Computed values

| crystal | symmetry | system | functional | remark | p-orbital spin population in the atom's PAW sphere [electrons] |
|---|---|---|---|---|---|
| HfO2 | Pca21 | C on O's site next to La on Hf's site, charge 0, spin 1/2, on the O site with 4 Hf at a mean 2.18 Å, about C1 symmetry, nucleus: O with 3 Hf at 2.01 to 2.22 Å, 2.81 Å from the atom with the most spin | hybrid DFT (HSE06) | the electron may be partly the host's own | 0.017 |